Computed values

Compound	Space group	Theory	Result
trigonal Be₇ZnO₈	P3m1	r²SCAN	net spin moment 0.00 μ_B/atom
tetragonal ordered BeSn₀.₅Ge₀.₅P₂	P-4m2	r²SCAN	ρ_calc 3.69 g/cm³; decomposition energy (negative if stable) 21 meV per atom; crystal binding energy relative to isolated atoms 3.83 eV atom⁻¹